DFT results

When a Ga atom (neighbours O at 1.81, 1.83 and 1.86 Å; nearest metal Zn at 2.82 Å; 1.77 Å from the defect) with the most spin in its sphere at an O vacancy (charge +1; the missing O was bonded to 2 Ga and 1 Zn; nearest metals Ga at 1.8 Å, Ga at 1.8 Å, Zn at 2.1 Å, Ga at 2.9 Å and Zn at 3.5 Å) in amorphous In-Ga-Zn-O (In:Ga:Zn = 1:3:2) is calculated with DFT-r2SCAN (remark: not checked against measurements; a learned potential made the glass; this method's Ga and In couplings were 30 to 70% too small in two measured radicals; the isotropic part lacks core polarization; this form is never the stable one in HSE06), the isotropic ⁶⁹Ga hyperfine coupling is 973 MHz, the principal ⁶⁹Ga hyperfine value (smallest in size) is 918 MHz, the principal ⁶⁹Ga hyperfine value (middle in size) is 923 MHz and the principal ⁶⁹Ga hyperfine value (largest in size) is 1079 MHz.
We ran LAK on r2SCAN geometries on a Ga atom (neighbours O at 1.88, 1.91, 1.95, 1.95 and 2.06 Å; nearest metal Ga at 2.87 Å; 3.17 Å from the defect) at interstitial H (charge 0; as unbonded H; nearest metals Ga at 2.6 Å, Ga at 2.9 Å, Ga at 2.9 Å, Ga at 2.9 Å and Ga at 3.0 Å) in amorphous form of Ga2O3 (remark: a learned potential made the glass; the structure isn't a minimum in HSE06; the isotropic part lacks core polarization; this form is never the stable one in HSE06) and found that its isotropic ⁶⁹Ga hyperfine coupling is -12.4 MHz, its principal ⁶⁹Ga hyperfine value (smallest in size) is -11.6 MHz, its principal ⁶⁹Ga hyperfine value (middle in size) is -12.6 MHz and its principal ⁶⁹Ga hyperfine value (largest in size) is -13.0 MHz.
We ran DFT-r2SCAN on a Ga atom (neighbours O at 1.84, 1.88 and 1.89 Å; H at 1.58 Å; nearest metal Ga at 2.77 Å; 1.58 Å from the defect) at an O vacancy holding one H (charge 0; as H on metal; the missing O was bonded to 1 In and 2 Ga; nearest metals Ga at 1.8 Å, Ga at 2.0 Å, In at 2.1 Å, Ga at 3.6 Å and Ga at 3.6 Å) in amorphous In-Ga oxide (In:Ga = 1:5) (remark: not checked against measurements; a learned potential made the glass; it may ionize in a larger cell; this method's Ga and In couplings were 30 to 70% too small in two measured radicals; the isotropic part lacks core polarization; this form is never the stable one in HSE06) and found that its isotropic ⁶⁹Ga hyperfine coupling is 143 MHz, its principal ⁶⁹Ga hyperfine value (smallest in size) is 134 MHz, its principal ⁶⁹Ga hyperfine value (middle in size) is 135 MHz and its principal ⁶⁹Ga hyperfine value (largest in size) is 161 MHz.
We ran LAK on r2SCAN geometries on a Ga atom (neighbours O at 1.91, 1.92, 2.00 and 2.02 Å; nearest metal Ga at 2.87 Å; 1.79 Å from the defect) with the most spin in its sphere at an O vacancy (charge +1; the missing O was bonded to 2 Ga and 1 Zn; nearest metals Ga at 1.8 Å, Ga at 2.1 Å, Zn at 2.4 Å, Ga at 2.8 Å and Ga at 3.2 Å) in amorphous GaZnO_x (Ga/Zn = 5/1) (remark: not checked against measurements; a learned potential made the glass; the isotropic part lacks core polarization; this form is never the stable one in HSE06) and found that its isotropic ⁶⁹Ga hyperfine coupling is 2527 MHz, its principal ⁶⁹Ga hyperfine value (smallest in size) is 2478 MHz, its principal ⁶⁹Ga hyperfine value (middle in size) is 2483 MHz and its principal ⁶⁹Ga hyperfine value (largest in size) is 2622 MHz.
When a Ga atom (neighbours O at 1.86, 1.87, 1.87 and 1.89 Å; H at 1.95 Å; nearest metal Ga at 2.72 Å; 1.95 Å from the defect) at an O vacancy holding two H (charge +1; as two H on metals; the missing O was bonded to 2 Ga and 2 Zn; nearest metals Ga at 2.2 Å, Zn at 2.4 Å, Ga at 2.4 Å, Zn at 2.6 Å and Ga at 3.6 Å) in amorphous Ga-Zn oxide (Ga:Zn = 2:1) is calculated with DFT-r2SCAN (remark: a learned potential made the glass; this method's Ga and In couplings were 30 to 70% too small in two measured radicals; the isotropic part lacks core polarization; this form is never the stable one in HSE06), the isotropic ⁶⁹Ga hyperfine coupling is -158 MHz, the principal ⁶⁹Ga hyperfine value (smallest in size) is -146 MHz, the principal ⁶⁹Ga hyperfine value (middle in size) is -161 MHz and the principal ⁶⁹Ga hyperfine value (largest in size) is -168 MHz.
When a Ga atom (neighbours O at 1.83, 1.83, 1.84 and 1.88 Å; nearest metal Zn at 2.95 Å; 4.49 Å from the defect) at an O vacancy (charge +1; the missing O was bonded to 2 Ga and 1 Zn; nearest metals Zn at 1.5 Å, Ga at 1.8 Å, Ga at 3.0 Å, Ga at 3.1 Å and Ga at 3.3 Å) in amorphous GaZnO_x (Ga/Zn = 1/1) is calculated with HSE06 on r2SCAN geometries (remark: not checked against measurements; a learned potential made the glass; this method's Ga and In couplings were 30 to 70% too small in two measured radicals; the isotropic part lacks core polarization; this form is never the stable one in HSE06), the isotropic ⁶⁹Ga hyperfine coupling is 52.1 MHz, the principal ⁶⁹Ga hyperfine value (smallest in size) is 48.0 MHz, the principal ⁶⁹Ga hyperfine value (middle in size) is 48.9 MHz and the principal ⁶⁹Ga hyperfine value (largest in size) is 59.4 MHz.
When a Ga atom (neighbours O at 1.84, 1.93, 1.93 and 1.95 Å; nearest metal Ga at 3.03 Å; 1.9 Å from the defect) at an O vacancy (charge +1; the missing O was bonded to 1 In and 2 Ga; nearest metals In at 1.9 Å, Ga at 1.9 Å, Ga at 2.3 Å, Ga at 3.1 Å and Ga at 3.7 Å) in amorphous InGaO_x (In/Ga = 1/2) is calculated with DFT-r2SCAN (remark: not checked against measurements; a learned potential made the glass; this method's Ga and In couplings were 30 to 70% too small in two measured radicals; the isotropic part lacks core polarization; this form is never the stable one in HSE06), the isotropic ⁶⁹Ga hyperfine coupling is 881 MHz, the principal ⁶⁹Ga hyperfine value (smallest in size) is 845 MHz, the principal ⁶⁹Ga hyperfine value (middle in size) is 848 MHz and the principal ⁶⁹Ga hyperfine value (largest in size) is 949 MHz.
We ran LAK on r2SCAN geometries on a Ga atom (neighbours O at 1.86, 1.86, 1.91 and 1.92 Å; nearest metal Ga at 2.97 Å; 5.27 Å from the defect) at an O vacancy (charge +1; the missing O was bonded to 1 In and 2 Zn; nearest metals Zn at 1.7 Å, In at 2.2 Å, Zn at 2.3 Å, Zn at 3.7 Å and In at 4.0 Å) in a-InGaZnO4 at a low density of 5.24 g/cm³ (remark: not checked against measurements; a learned potential made the glass; the isotropic part lacks core polarization; this form is never the stable one in HSE06) and found that its isotropic ⁶⁹Ga hyperfine coupling is 26.8 MHz, its principal ⁶⁹Ga hyperfine value (smallest in size) is 25.7 MHz, its principal ⁶⁹Ga hyperfine value (middle in size) is 26.1 MHz and its principal ⁶⁹Ga hyperfine value (largest in size) is 28.8 MHz.
When a Ga atom (neighbours O at 1.83, 1.84 and 1.86 Å; nearest metal Zn at 2.81 Å; 1.77 Å from the defect) with the most spin in its sphere at an O vacancy (charge +1; the missing O was bonded to 2 Ga and 1 Zn; nearest metals Zn at 1.8 Å, Ga at 1.8 Å, Ga at 2.3 Å, Zn at 3.5 Å and In at 3.6 Å) in amorphous In-Ga-Zn-O (In:Ga:Zn = 1:4:1) is calculated with LAK on r2SCAN geometries (remark: not checked against measurements; a learned potential made the glass; the isotropic part lacks core polarization; this form is never the stable one in HSE06), the isotropic ⁶⁹Ga hyperfine coupling is 1820 MHz, the principal ⁶⁹Ga hyperfine value (smallest in size) is 1742 MHz, the principal ⁶⁹Ga hyperfine value (middle in size) is 1745 MHz and the principal ⁶⁹Ga hyperfine value (largest in size) is 1973 MHz.
We ran HSE06 on r2SCAN geometries on a Ga atom (neighbours O at 1.84, 1.85 and 1.93 Å; nearest metal Zn at 2.99 Å; 1.85 Å from the defect) with the most spin in its sphere at an O vacancy (charge +1; the missing O was bonded to 2 Ga and 2 Zn; nearest metals Ga at 1.8 Å, Zn at 1.9 Å, Ga at 2.4 Å, Zn at 2.4 Å and Ga at 3.5 Å) in amorphous In-Ga-Zn-O (In:Ga:Zn = 1:3:6) (remark: not checked against measurements; a learned potential made the glass; this method's Ga and In couplings were 30 to 70% too small in two measured radicals; the isotropic part lacks core polarization; this form is never the stable one in HSE06) and found that its isotropic ⁶⁹Ga hyperfine coupling is 2562 MHz, its principal ⁶⁹Ga hyperfine value (smallest in size) is 2486 MHz, its principal ⁶⁹Ga hyperfine value (middle in size) is 2487 MHz and its principal ⁶⁹Ga hyperfine value (largest in size) is 2714 MHz.